(100)-oriented Si slab with a 2×1 reconstruction and every dimer atom singly terminated by Br, one impact of a neutral 15 eV Ar atom, incident along the normal, aimed at a point 0.1 Å from the middle of the widest gap between the top atoms, on a line that passes 1.90 Å from Si 1.2 Å below the top and 0.15 Å from Si 2.5 Å below the top, slab at 0 K; r2SCAN molecular dynamics (remark: not checked against measurements; a longer run might end differently; one trajectory, not a mean); relaxed depth of the Ar that stays (below the host's highest atom, negative above it) -4.8 Å; distance from the Ar that stays to the nearest Br atom (after relaxing) 3.83 Å; number of the slab's bonds left broken (between the atoms that remain, after relaxing) 0.00